Simulation summary

Compound	Space group	Method	Bulk modulus K [GPa]
C3HAg2N3O3	C2/c	r2SCAN+rVV10	55
La4Zn3Sb8	I-42m	r2SCAN+rVV10	61
Nb2S	C2/m	DFT (r2SCAN)	139
Mn2Sb2O7	Fd-3m	r2SCAN+U	174